DFT results

[r2SCAN + SOC] CaHgSn (P6₃mc, No. 186), mobile holes (h⁺) (remark: The undoped crystal's own electrons and holes change the coefficient by 10 μV/K or more up to 10²⁰ per cm³ at 300 K, up to 10²⁰ at 600 K and up to 10²⁰ at 900 K, and the second set's often at heavier doping and lower temperature too. Those values, of which some even have their sign reversed, hang on the overlap, and on giving electrons and holes the same relaxation time. r2SCAN can close a real gap. HSE06 gives these bands no gap): thermoelectric power at 300 K and a carrier density of 1e+18 cm⁻³ = -43 uV/K, thermoelectric power at 300 K and a carrier density of 1e+19 cm⁻³ = -42 uV/K, thermoelectric power at 300 K and a carrier density of 1e+20 cm⁻³ = -28 uV/K, thermoelectric power at 300 K and a carrier density of 1e+21 cm⁻³ = 16 uV/K
[r2SCAN + SOC] potassium hexafluorogermanate (P3̄m1, No. 164), mobile holes (h⁺) (remark: The holes are so heavy that they may hop rather than move in bands, which the calculation assumes): thermoelectric power at 300 K and a carrier density of 1e+18 cm⁻³ = 888 uV/K, thermoelectric power at 300 K and a carrier density of 1e+19 cm⁻³ = 690 uV/K, thermoelectric power at 300 K and a carrier density of 1e+20 cm⁻³ = 492 uV/K, thermoelectric power at 300 K and a carrier density of 1e+21 cm⁻³ = 293 uV/K
[r2SCAN + SOC] In₄GeSb₂Te (I4̄2m, No. 121), mobile holes (h⁺) (remark: The undoped crystal's own electrons and holes change the coefficient by 10 μV/K or more up to 10¹⁹ per cm³ at 300 K, up to 10¹⁹ at 600 K and up to 10¹⁹ at 900 K, and the second set's often at heavier doping and lower temperature too. Those values, of which some even have their sign reversed, hang on the gap, and on giving electrons and holes the same relaxation time. r2SCAN usually makes a gap too narrow. HSE06 gives these bands a gap of 0.22 eV): thermoelectric power at 300 K and a carrier density of 1e+18 cm⁻³ = 50 uV/K, thermoelectric power at 300 K and a carrier density of 1e+19 cm⁻³ = 199 uV/K, thermoelectric power at 300 K and a carrier density of 1e+20 cm⁻³ = 83 uV/K, thermoelectric power at 300 K and a carrier density of 1e+21 cm⁻³ = 29 uV/K
[r2SCAN + SOC] BiGaS₃ (Ama2, No. 40), negative charge carriers (e⁻): thermoelectric power at 300 K and a carrier density of 1e+18 cm⁻³ = -408 uV/K, thermoelectric power at 300 K and a carrier density of 1e+19 cm⁻³ = -217 uV/K, thermoelectric power at 300 K and a carrier density of 1e+20 cm⁻³ = -83 uV/K, thermoelectric power at 300 K and a carrier density of 1e+21 cm⁻³ = -43 uV/K